Computed values

## Ca3Ni7B2 [R-3m]
r²SCAN results
rms displacement along one axis at 0 K (Ca): 0.050 Å
rms displacement along one axis at 0 K (Ni): 0.041 Å
rms displacement along one axis at 0 K (B): 0.059 Å

## BaCu2O4 [I41/a]
r²SCAN results
rms displacement along one axis at 0 K (Ba): 0.037 Å
rms displacement along one axis at 0 K (Cu): 0.038 Å
rms displacement along one axis at 0 K (O): 0.058 Å

## ordered Ba0.8Sr0.2O [I4/m]
r²SCAN results
rms displacement along one axis at 0 K (Ba): 0.039 Å
rms displacement along one axis at 0 K (Sr): 0.043 Å
rms displacement along one axis at 0 K (O): 0.071 Å

## Ca3GeSe4 [Pmm2]
r2SCAN+rVV10 results
rms displacement along one axis at 0 K (Ca): 0.051 Å
rms displacement along one axis at 0 K (Ge): 0.054 Å
rms displacement along one axis at 0 K (Se): 0.044 Å

## YMnGeO5 [P-1]
r2SCAN+U results
rms displacement along one axis at 0 K (Y): 0.037 Å
rms displacement along one axis at 0 K (Mn): 0.038 Å
rms displacement along one axis at 0 K (Ge): 0.035 Å
rms displacement along one axis at 0 K (O): 0.056 Å

## Sr3PtO6 [R-3]
r²SCAN results
rms displacement along one axis at 0 K (Sr): 0.040 Å
rms displacement along one axis at 0 K (Pt): 0.027 Å
rms displacement along one axis at 0 K (O): 0.059 Å

## Sr5CaSe6 [C2/m]
r2SCAN+rVV10 results
rms displacement along one axis at 0 K (Sr): 0.043 Å
rms displacement along one axis at 0 K (Ca): 0.054 Å
rms displacement along one axis at 0 K (Se): 0.044 Å

## C15 LaIr2
r²SCAN results
rms displacement along one axis at 0 K (La): 0.036 Å
rms displacement along one axis at 0 K (Ir): 0.031 Å

## NiRuF6 [R-3]
r2SCAN+U results
rms displacement along one axis at 0 K (Ni): 0.041 Å
rms displacement along one axis at 0 K (Ru): 0.033 Å
rms displacement along one axis at 0 K (F): 0.062 Å

## SrCaZnSbP [Cmc21]
r2SCAN+rVV10 results
rms displacement along one axis at 0 K (Sr): 0.044 Å
rms displacement along one axis at 0 K (Ca): 0.057 Å
rms displacement along one axis at 0 K (Zn): 0.050 Å
rms displacement along one axis at 0 K (Sb): 0.040 Å
rms displacement along one axis at 0 K (P): 0.053 Å

## Ti10Ga6N [P-31m]
r²SCAN results
rms displacement along one axis at 0 K (Ti): 0.043 Å
rms displacement along one axis at 0 K (Ga): 0.041 Å
rms displacement along one axis at 0 K (N): 0.055 Å

## CsLaCdTe3 [Cmcm]
r2SCAN+rVV10 results
rms displacement along one axis at 0 K (Cs): 0.052 Å
rms displacement along one axis at 0 K (La): 0.040 Å
rms displacement along one axis at 0 K (Cd): 0.047 Å
rms displacement along one axis at 0 K (Te): 0.043 Å

## chromic iodide (CrI3) [C2/m]
r2SCAN+U+rVV10 results
rms displacement along one axis at 0 K (Cr): 0.045 Å
rms displacement along one axis at 0 K (I): 0.044 Å

## TlGeS2 [Pnma]
r2SCAN+rVV10 results
rms displacement along one axis at 0 K (Tl): 0.049 Å
rms displacement along one axis at 0 K (Ge): 0.045 Å
rms displacement along one axis at 0 K (S): 0.060 Å

## TaTe4 [P4/ncc]
r2SCAN+rVV10 results
rms displacement along one axis at 0 K (Ta): 0.031 Å
rms displacement along one axis at 0 K (Te): 0.038 Å

## inverse Heusler Fe2NiSi
r²SCAN results
rms displacement along one axis at 0 K (Fe): 0.038 Å
rms displacement along one axis at 0 K (Ni): 0.040 Å
rms displacement along one axis at 0 K (Si): 0.047 Å

## SmMoO4F [P21/c]
r²SCAN results
rms displacement along one axis at 0 K (Sm): 0.033 Å
rms displacement along one axis at 0 K (Mo): 0.035 Å
rms displacement along one axis at 0 K (O): 0.063 Å
rms displacement along one axis at 0 K (F): 0.065 Å

## CsKNaSb [P-3m1]
r2SCAN+rVV10 results
rms displacement along one axis at 0 K (Cs): 0.052 Å
rms displacement along one axis at 0 K (K): 0.070 Å
rms displacement along one axis at 0 K (Na): 0.080 Å
rms displacement along one axis at 0 K (Sb): 0.047 Å

## YVO3 [P63cm]
r2SCAN+U results
rms displacement along one axis at 0 K (Y): 0.034 Å
rms displacement along one axis at 0 K (V): 0.040 Å
rms displacement along one axis at 0 K (O): 0.054 Å

## Sr4Mn3O8Cl2 [I4/mmm]
r2SCAN+U+rVV10 results
rms displacement along one axis at 0 K (Sr): 0.039 Å
rms displacement along one axis at 0 K (Mn): 0.035 Å
rms displacement along one axis at 0 K (O): 0.058 Å
rms displacement along one axis at 0 K (Cl): 0.054 Å

## Mg2MnF6 [P-31m]
r2SCAN+U results
rms displacement along one axis at 0 K (Mg): 0.051 Å
rms displacement along one axis at 0 K (Mn): 0.044 Å
rms displacement along one axis at 0 K (F): 0.060 Å

## SrAt2 [P-3m1]
r2SCAN+rVV10 results
rms displacement along one axis at 0 K (Sr): 0.051 Å
rms displacement along one axis at 0 K (At): 0.046 Å

## chromium aluminium carbide MAX phase
r²SCAN results
rms displacement along one axis at 0 K (Cr): 0.036 Å
rms displacement along one axis at 0 K (Al): 0.049 Å
rms displacement along one axis at 0 K (C): 0.051 Å

## LaAsS [Pnma]
r²SCAN results
rms displacement along one axis at 0 K (La): 0.034 Å
rms displacement along one axis at 0 K (As): 0.043 Å
rms displacement along one axis at 0 K (S): 0.050 Å